Simulation summary

F2 adsorbed on Ge(100)-(2×1), with one OH and one H on each dimer, and every OH on the same side of the row, coverage 0.78 per nm², reacted: split into 2 × F (on Ge), 1 F-F bond opened; r²SCAN+rVV10; minimum F-Ge distance between adsorbate F and surface Ge 1.75 Å